Q: What does G0W0@PBEsol give for MnRhSi (Pnma)?
A: The PBEsol+G0W0 quasiparticle lifetime of electrons 2 eV above the Fermi level is 3.0 fs, the hot-electron inelastic scattering length at 2 eV by G0W0 starting from PBEsol is 0.9 nm, the hot-electron inelastic scattering length at 5 eV by G0W0 starting from PBEsol is 0.7 nm, the inelastic lifetime τ of 2 eV holes from PBEsol-based G0W0 is 4.5 fs, the hole λ_inel (2 eV, G₀W₀ on PBEsol) is 0.6 nm and the IMFP of majority-spin electrons relative to minority-spin electrons at 2 eV (single-shot GW, PBEsol orbitals) is 13.6.